Compound	Case	Method	Remark	Result
Si(110), with one F on each top Si atom	etch step (*Si)SiF3 → *SiF + SiF2(g) (SiF2 leaving; once the site has reacted with 2 F2), 1.25 nm² cell	HSE06-D3(BJ)//r²SCAN+rVV10	r2SCAN+rVV10 missed its lab check on barriers	E_act 1.58 eV
methylated amorphous SiO2 (a model of SiOCH), with 2.8 Si-CH3 and 1.4 OH per nm²	reaction O-H* + HfCp(NMe2)3 → O-Hf(C5H5)(NMe2)2* + HNMe2 (HfCp(NMe2)3 = (cyclopentadienyl)tris(dimethylamido)hafnium), 1.45 nm² cell	HSE06-D3(BJ)//r²SCAN+rVV10	r2SCAN+rVV10 missed its lab check on barriers; one patch of a glass that a learned potential made; the slab may have a lower form	activation energy E_a referenced to the adsorbed state 0.17 eV; transition-state energy referenced to the reactants at infinite separation -0.92 eV
Ru(0001) (clean surface)	reaction C2H5O* + H2O → EtOH + OH* at a full inhibitor layer of ethanol (bound by EtOH → C2H5O* + ½ H2; 5.7 per nm²), supercell area of 1.57 nm²	r²SCAN+rVV10	this method missed its lab check on layers' densities and losses; a barrierless path may exist; includes a rearrangement of the surface	activation energy E_a referenced to the adsorbed state 0.07 eV
β-Si3N4(0001) with 6.0 OH and 6.0 NH per nm²	reaction O-H* + MoF6 → O-MoF5* + HF, 1.50 nm² cell	rev-vdW-DF2//r²SCAN+rVV10	r2SCAN+rVV10 missed its lab check on barriers; includes a surface proton's move; the slab has a lower form	activation energy E_a referenced to the adsorbed state 1.02 eV
a-HfO2 with an OH site density of 6.7 sites/nm²	reaction O-H* + Hf(NMe2)4 → O-Hf(NMe2)3* + HNMe2 (Hf(NMe2)4 = tetrakis(dimethylamido)hafnium) at a full inhibitor layer of 1,3-dimethylimidazol-2-ylidene (bound by IMe + H* → C5H9N2*; 0.8 per nm²), supercell area of 1.19 nm²	optB88-vdW//r²SCAN+rVV10	not checked against measurements; crowded by its periodic images; one patch of a glass that a learned potential made	activation energy E_a referenced to the adsorbed state 0.14 eV
W(110) with 3.5 I per nm² on its terrace	etch step *WI3 + *I → WI4(g) (the W is an adatom, and takes I from the terrace), 1.13 nm² cell	RPBE//r²SCAN+rVV10	not checked against measurements; other bonds change too	kinetic barrier 0.24 eV; backward barrier from the adsorbed product state 0.03 eV
bare (100) face of TiN	reaction AlHMe2 → AlMe2* + H* (AlHMe2 = hydridodimethylaluminium), supercell area of 1.16 nm²	rev-vdW-DF2//r²SCAN+rVV10	r2SCAN+rVV10 missed its lab check on barriers	activation energy E_a referenced to the adsorbed state 1.78 eV; transition-state energy referenced to the reactants at infinite separation -0.45 eV
Si0.5Ge0.5(100) (2×1) reconstruction with one H on each atom of the dimers	etch step (*Ge)2(*SiH)GeH + Cl2(g) → (*Ge)2GeHCl + *SiHCl (Cl2 breaking the Ge-Si dimer bond), cell area 1.22 nm²	RPBE//r²SCAN+rVV10	r2SCAN+rVV10 missed its lab check on barriers; a lower path may exist; one random arrangement of the alloy	activation energy E_a, referenced to the adsorbed state 0.33 eV; energy of the TS referenced to the separated reactants 0.43 eV; transition-state energy relative to the final state, E_TS − E_FS 2.84 eV; highest overall barrier between any state and a later state on the energy profile 0.43 eV
clean amorphous Al2O3 surface	ligand transfer O* + NbF5 → O-NbF4* + F*, which hands F to a top Al atom (originally bonded to 3 O), cell area 1.11 nm²	RPBE//r²SCAN+rVV10	not checked against measurements; a higher saddle may lie on the way; a ligand has nearly transferred in the adsorbed state; one patch of a glass that a learned potential made; other bonds change too	activation energy E_a, referenced to the adsorbed state 0.31 eV; highest overall barrier between any state and a later state on the energy profile 0.41 eV
amorphous MgSiO3	reaction Mg-O + HF → Mg-F + H-O of one molecule with one Mg-O bond, at one 2.02 Å bond picked for a low product, with the attacked Mg bonded to 5 O, and the leaving O to 1 Si and 2 Mg at angles of 91° and 137° to the bond	rev-vdW-DF2 on r²SCAN+rVV10 geometries	barely checked against measurements; a learned potential made the glass; other bonds change too; probably about 0.2 eV too low, to judge by coupled cluster on molecules; the search is unsure in glasses with a metal; a higher saddle may lie on the way	activation barrier ΔE‡ referenced to the molecule's most stable precursor state at the bond 0.95 eV
AlN(10-10), with one F on each top Al and one H on each top N	etch step *AlF + HCl(g) → *AlF-Cl + H (on 1 N) (HCl splitting its H-Cl bond), 0.93 nm² cell	HSE06-D3(BJ)//r²SCAN+rVV10	not checked against measurements; a higher saddle may lie on the way	forward barrier from the adsorbed state 2.21 eV; ΔE‡ measured from the separated reactants 1.77 eV; back-reaction barrier 1.18 eV
bare InAs(110)	reaction Mg (adatom) + In (top layer) → Mg (top layer) + In (adatom) (an adatom's exchange into the top layer), surface supercell of 1.57 nm²	HSE06-D3(BJ)//r²SCAN+rVV10	not checked against measurements	ΔE‡ 0.98 eV; reverse barrier height E_b,rev 1.74 eV
OSG network (SiCOH) of composition Si32C16O48H32 whose bridging units are 25% CH2	reaction Si-O + HF → Si-F + H-O of one molecule with one Si-O bond, at the bond with the lowest-energy activated complex found	r²SCAN+rVV10	barely checked against measurements; the glass is a bond-switching model; probably about 0.2 eV too low, to judge by coupled cluster on molecules	activation barrier ΔE‡ referenced to the molecule's most stable precursor state at the bond 0.87 eV